First-principles data

- amorphous InGaZnO4, O atom (bonded to 1 In and 2 Ga; 3.05 Å from the defect) at an O vacancy holding two H (charge 0; as two H on metals; the missing O was bonded to 2 In and 1 Zn; nearest metals In at 2.0 Å, In at 2.4 Å, Zn at 3.2 Å, Ga at 3.3 Å and Ga at 3.6 Å): r2SCAN meta-GGA (remark: not checked against measurements; a learned potential made the glass; with the core hole its sign may differ) initial-state ΔBE(O 1s) vs. the O mean in the defect-free film 0.07 eV, initial-state contribution to the O 1s binding energy shift, referenced to the same atom with no defect present -0.06 eV
- electron-induced dipolar dissociation of gaseous FeOCl2 into Cl⁻ and FeOCl⁺: PBE0-D3(BJ)//ωB97X-D3(BJ) (remark: not checked against measurements) 0 K thermochemical threshold energy 9.17 eV
- aluminum-doped Hf0.5Zr0.5O2, monoclinic P21/c polymorph, 6.25% cation-site substitution, 1.56% of O sites vacant as compensation, in-plane lattice fixed to the polar phase's (111) plane at +1% biaxial strain, most stable orientation of this phase, one Hf15Zr15Al2O63 special quasirandom structure: HSE06 on r²SCAN+rVV10 geometries (remark: not checked against measurements; the monoclinic phase is strongly distorted) highest occupied level relative to that of the polar Pca2_1 film, aligned at the anions -0.09 eV, conduction band minimum relative to that of the polar Pca21 film (aligned at the anions) 0.34 eV
- the aqueous cleavage of the Si-O bond of Si(OSiH3)(OH)2-OSiH3 (a cluster model of SiO2) by HF, 1 further explicit water, etchant at 1 mol/L, associative path: DLPNO-CCSD(T)/CBS//B3LYP-D4 plus ωB97M-V/SMD solvation (remark: this method missed its lab check) Δ‡G at 25 °C (greatest increase from the reactants or any preceding local minimum) 88.5 kJ/mol, decadic logarithm of the Eyring–Polanyi rate per bond in s⁻¹ at 25 °C with etchant at 1 mol dm⁻³ -2.7
- bare C54-TiSi2(001), surface Ti atom (bonded to 8 Si, and to N of the adsorbate; level with the adsorbate-free surface's top heavy atom) beside intact adsorbed pyrrole, coverage 0.64 per nm²: r²SCAN on r²SCAN+rVV10 geometries (remark: the thin slab distorts; the surface is metastable, as it has a lower form) Bader effective charge of titanium in the ground state 1.32 e, Bader charge on core-ionised Ti, counting the hole's positive charge 0.92 e
- a-SiO2 (4.1 OH/nm²), reaction O-H* + AlMe2(OiPr) → O-AlMe(OiPr)* + CH4 (AlMe2(OiPr) = isopropoxodimethylaluminium) at a full inhibitor layer of bis(dimethylamino)dimethylsilane (bound by SiMe2(NMe2)2 + H* → SiC4H12N* + C2H7N; 2.1 per nm²), in-plane cell area 1.45 nm², pressure of the gas 10 Pa: transition-state theory on rev-vdW-DF2//r²SCAN+rVV10 (remark: not checked against measurements; one patch of a glass that a learned potential made; the slab has a lower form; with estimated vibrations) log10 of the first-order rate constant for reaction of the adsorbed species, in s⁻¹, at 250 °C 1.0
- amorphous TaN with one Ta atom replaced by Mg, mean across local environments, one per site: PBEsol on r²SCAN geometries (remark: not checked against measurements; a learned potential made the glass; some hops end in hardly any well; sites were chosen for an easy hop of the host's atom) energy barrier for hopping into an adjacent Ta vacancy 0.29 eV
- tetragonal (P42/nmc) HfO2 with Al on 6.25% of the cation sites and compensating vacancies on 1.56% of the O sites, clamped to the polar phase's (111) plane at -3% biaxial strain, in its own lowest orientation, one quasi-random Hf30Al2O63 cell: r²SCAN+rVV10 (remark: the tetragonal cell is distorted, and is tetragonal only on average) mass density ρ 10.084 g cm⁻³, effective frequency of the polar lattice vibrations 304 cm^-1
- decomposition of adsorbed CoH(PF3)3 to adsorbed CoH(PF3)2 and adsorbed PF3 on Co/Si-terminated CoSi(100): optB88-vdW//rev-vdW-DF2 (remark: the same calculation in rev-vdW-DF2 missed its lab check) forward barrier Ea,fwd, referenced to the adsorbed reactant 0.36 eV
- polar orthorhombic (Pca21) ZrO2 with Mg on 3.12% of the cation sites and compensating vacancies on 1.56% of the O sites, (111) film at +3% biaxial strain, one quasi-random Zr31MgO63 cell, uniform polarization reversal with the polar and spacer layers swapping roles: DFT-LDA (remark: not checked against measurements; the polar phase is strongly distorted) polarisation switching barrier 21.8 meV per formula unit, relative energy of the reversed state (initial state = 0, dopants not redistributed) 15.3 meV per formula unit, half the switched polarization along c 38.6 μC cm⁻²
- decomposition of adsorbed Ti(CH3)(NH3)Cl3 to adsorbed Ti(CH3)Cl3 and adsorbed NH3 on N/Ti-terminated TiN(100): rev-vdW-DF2 (remark: this method puts whole depositions too far uphill) energy change of the surface reaction, each species adsorbed on its own -0.01 eV
- gaseous ZrCl2(OH)2, name: dichlorodihydroxozirconium: ωB97M-V//ωB97X-D3(BJ) energy change on structural relaxation of the cation after vertical ionization -0.86 eV
- the aqueous equilibrium [MgF(H2O)5]⁺ ⇌ [MgF(OH)(H2O)4] + H⁺: ωB97M-V/SMD//B3LYP-D4 with 12 explicit outer waters (remark: this method missed its lab check; the method's mean absolute error on like measurements is 1.6 log units) pKa value at 25 °C 9.6, ΔrG⦵(25 °C) 54.7 kJ/mol
- anatase TiO2 (space group I41/amd), interstitial P: HSE06 + a hydrogenic model with r²SCAN's band mass (remark: a lower state may be missing; an unsure finite-size correction; the host's gap is unsure; this method missed its lab check) trap level Et − Ev (5+/4+) 3.57 eV, trap depth Ec − Et (5+/4+) 0.11 eV
- Ca5Pt2 (space group C2/c), r2SCAN structure, axes b < c < a: HSE06 hybrid DFT average Fermi velocity 4.91 ×10⁵ m/s
- c-Si, nearest-neighbor V_Si–Ga_Si pair, μ_tot(q = +1) = 0 μB, μ_tot(q = 0) = 1 μB: HSE06 hybrid DFT (remark: such barriers missed their lab check, and real ones can be far lower) Marcus barrier for electron capture in charge state +1 0.80 eV, classical hole capture barrier at charge 0 from the configuration coordinate diagram 0.03 eV, nonradiative hole capture barrier in the Marcus approximation, charge state 0 before capture 0.01 eV
- fcc Rh, Si–vacancy pair moving on the Rh sublattice, path: the lowest for long-range travel: RPBE diffusion barrier 1.03 eV
- Mo3Pt2N (space group P4132), r2SCAN structure: r²SCAN + Boltzmann transport with a constant mean free path (remark: not checked against measurements) three-axis-averaged transverse orbital Δρ/ρ(0) at Bℓ = 100 T nm (ℓ the mean free path) 3.8 %, three-axis-averaged transverse orbital Δρ/ρ(0) at Bℓ = 1000 T nm (ℓ the mean free path) 110 %, orbital Δρ∥/ρ0 averaged over three axes at Bℓ = 100 T·nm 1.1 %, orbital Δρ∥/ρ0 averaged over three axes at Bℓ = 1000 T·nm 16 %
- V_O defect in amorphous Ga-Zn oxide, Ga/Zn = 2/1, EF at CBM, ½O2 as reference state, 168-atom structure no. 5: HISS (remark: a learned potential made the glass; not checked against measurements; a lower path may be missing) E_form,min + E_mig (long-range), charge +2 6.05 eV
- an isolated pair of neutral Y and Sb atoms, lowest electronic state found, relative to the separate atoms: scalar-relativistic r²SCAN (remark: not checked against measurements) interaction energy at a separation of 1.3 Å 76.52 eV, interaction energy at a separation of 1.4 Å 52.17 eV, interaction energy at a separation of 1.5 Å 35.52 eV, interaction energy at a separation of 1.6 Å 24.18 eV, interaction energy at a separation of 1.8 Å 10.47 eV, interaction energy at a separation of 2 Å 3.271 eV
- Si-Si cleavage reaction between F⁻(aq) and the SiH2F-SiH3 cluster model of silicon, with 3 extra explicit water molecules and 1 M etchant, via an associative route: ωB97M-V/C-PCM//B3LYP-D4 (remark: this method missed its lab check) Gibbs free energy change from the separated reactants to the product complex at 25 °C -113.7 kJ/mol
- gas-phase dissociative ionization e⁻ + AlPhCl2 → AlPhCl + Cl⁺ + 2 e⁻: r²SCAN-D4//ωB97X-D3(BJ) (remark: not checked against measurements) 0 K thermochemical threshold energy 18.08 eV
- amorphous Si3N4 with 4.3×10¹⁴ cm⁻² NH2 and 4.3×10¹⁴ cm⁻² NH, reaction [C2H4S2]H* + HfCl4 → [C2H4S2]HfCl3* + HCl at a full inhibitor layer of 1,2-ethanedithiol (bound by ethanedithiol + NH2* → C2H5S2* + NH3; 3.4 per nm²), in-plane cell area 1.16 nm², pressure of the gas 10 Pa: transition-state theory on ωB97M-V//r²SCAN+rVV10 (remark: not checked against measurements; its edge-sharing tetrahedra may be unusually reactive; one patch of a glass that a learned potential made; the reference layer relaxed to a lower form; the slab has a lower form; with estimated vibrations) activation energy for reaction out of the adsorbed state from the Arrhenius equation at 250 °C 1.18 eV, log10 of the first-order rate constant for reaction of the adsorbed species, in s⁻¹, at 250 °C 1.8, log10(k_rev/s⁻¹) at 250 °C 12.5, log10 γ (γ = reaction probability per collision) at 250 °C -3.8
- wurtzite Al0.67Sc0.33N with Zn on 4.17% of the cation sites and Hf on 4.17% of the cation sites, stress-free, one quasi-random Al28Sc16Hf2Zn2N48 cell: DFT-LDA (remark: the same calculation in r2SCAN+rVV10 missed its lab check) ordinary component of the high-frequency dielectric tensor, E ⊥ c 5.59, high-frequency dielectric constant parallel to the c axis 5.96
- reaction Ru(CH2CHCHCH2)(PhEt)* → Ru(CH2CHCHCH)(PhEt)* + H* on Ru(10-15), PhEt: ethylbenzene: optB88-vdW//rev-vdW-DF2 (remark: the same calculation in rev-vdW-DF2 missed its lab check) forward barrier Ea,fwd, referenced to the adsorbed reactant 0.82 eV, transition-state level on the energy profile, with the gas-phase reactant as zero -3.63 eV
- wurtzite GaN co-doped with Ca (25% of cation sites) and Ti (25% of cation sites), zero pressure, one Ga24Ca12Ti12N48 SQS, single-domain state: r²SCAN+rVV10 clamped-ion piezoelectric constant e33 -0.85 C/m2, internal-strain term of e33 2.36 C/m2, clamped-ion elastic constant C33 324 GPa
- HfO4Zr (space group Pc), point defect C_O, polar orthorhombic phase, alternating Hf/Zr (001) layers, charge state -2, O site coordinated by 2 Hf (2.12–2.24 Å) and 2 Zr (2.15–2.26 Å): r2SCAN meta-GGA (remark: such values missed their lab check) O 1s BE(defective) − BE(pristine), initial state only, 2-atom mean for the lower-valued of 2 kinds of site at 2.6 Å from the defect centre -0.41 eV, initial-state O 1s core-level binding energy shift relative to the pristine crystal for an atom 2.6 Å from the defect center (higher value of 2 inequivalent site types at that distance) -0.34 eV, ΔEB(O 1s) w.r.t. perfect bulk (initial-state approx., 1 atom, 2.7 Å from defect center) -0.39 eV, ΔEB(O 1s) w.r.t. perfect bulk (initial-state approx., 1 atom, 2.8 Å from defect center) -0.34 eV, O 1s binding-energy shift from the defect-free crystal in the initial-state approximation (average of 2 atoms 2.9 Å from the defect center) -0.40 eV, ΔEB(O 1s) w.r.t. perfect bulk (initial-state approx., 1 atom, 3.3 Å from defect center) -0.34 eV
- Ge(100)-(2×1) with two H per dimer, one on each dimer atom, reaction BuSH → SBu* + H* (by S-H scission; BuSH = butanethiol), in-plane cell area 1.28 nm², pressure of the gas 10 Pa: transition-state theory on rev-vdW-DF2//r²SCAN+rVV10 (remark: this method missed its lab check on sticking probabilities; the product can fall back, so it assumes a further step that takes 1 s) base-10 logarithm of the per-site net rate in s⁻¹ at 150 °C, assuming no competing reactions -10.5, base-10 logarithm of the per-site net rate in s⁻¹ at 250 °C, assuming no competing reactions -10.4, base-10 logarithm of the per-site net rate in s⁻¹ at 350 °C, assuming no competing reactions -10.9, base-10 logarithm of the per-site net rate in s⁻¹ at 450 °C, assuming no competing reactions -11.3
- Rh5Si3 (space group Pbam), crystal structure from r2SCAN, cell edges c, a, b in order of increasing length: DFT (PBEsol) a-axis ρ₀λ figure of merit in the constant-mean-free-path approximation 16.7 ×10⁻¹⁶ Ω m², b-axis ρ₀λ figure of merit in the constant-mean-free-path approximation 27.6 ×10⁻¹⁶ Ω m², c-axis ρ₀λ figure of merit in the constant-mean-free-path approximation 15.9 ×10⁻¹⁶ Ω m², ρ0λ from the directionally averaged conductivity in the constant-mean-free-path approximation 18.9 ×10⁻¹⁶ Ω m²
- CH3CH(CH)NC(CH3)NCH(CH3)CH3 on the Al/Co-terminated (110) surface of CoAl: rev-vdW-DF2 (remark: the program warned about an electronic state) net charge of the adsorbed species by Bader analysis -2.00 e, ΔWF on adsorption, 1.6 nm² per adsorbate -0.79 eV, highest unscaled harmonic adsorbate frequency ω_max 3027 cm^-1
- gas-phase reaction GeCl3(OtBu) → GeCl3(OH) + Me2C=CH2: transition-state theory on ωB97M(2)//PBE0-D3(BJ) (remark: not checked against measurements) log10 of the first-order rate coefficient at the high-pressure limit, in s⁻¹, at 200 °C -8.2, log10 of the first-order rate coefficient at the high-pressure limit, in s⁻¹, at 300 °C -4.3, log10 of the first-order rate coefficient at the high-pressure limit, in s⁻¹, at 400 °C -1.6
- full-Heusler GaNi2Zr, structure optimized with r2SCAN: r²SCAN + Boltzmann transport with a constant mean free path (remark: not checked against measurements; the lattice has imaginary phonons at 295 K in one or more functionals) three-axis-averaged transverse orbital Δρ/ρ(0) at Bℓ = 100 T nm (ℓ the mean free path) 1.4 %, three-axis-averaged transverse orbital Δρ/ρ(0) at Bℓ = 1000 T nm (ℓ the mean free path) 41 %, orbital Δρ∥/ρ0 averaged over three axes at Bℓ = 100 T·nm 1.1 %, orbital Δρ∥/ρ0 averaged over three axes at Bℓ = 1000 T·nm 17 %